Compound & Functional & Remark & log10(k_1/s⁻¹), forward step, T = 200 °C & log10(k_1/s⁻¹), forward step, T = 300 °C & log10(k_1/s⁻¹), forward step, T = 400 °C & lg(k_rev/s⁻¹) at 300 °C, site-normalised, unit coverages & log10 of the fraction of gas-phase collisions with the surface that lead to reaction at 300 °C \\
\hline
dissociation of adsorbed SiF₄ into SiF₃* and F* on Si-terminated NbSi₂(10-12) & harmonic transition-state theory on rev-vdW-DF2 & this method missed its lab check on barriers & 4.9 & 6.1 & 6.9 & 3.8 & -7.1 \\